intermetallic NiFe (space group P4/nmm), (1 1 0) surface plane, film thickness 3.5 Å by PBE -> net magnetic moment μ 1.83 μ_B/atom